compound  symmetry  theory  remark  result
trigonal barium zinc oxide Ba2ZnO3  P-3m1  RPA@r²SCAN  doubtful: it includes the strain energy of another functional's geometry  energy of formation -2.18 eV per atom
trigonal AlIn2N2P  P3m1  MACE-MPA-0 (machine-learned potential)  -  shear modulus (Hill average) 31.66 GPa; Young's modulus (Hill average) 85.68 GPa; elastic constant C11 130.3 GPa; elastic constant C12 60.40 GPa; elastic constant C13 76.39 GPa; elastic constant C33 226.1 GPa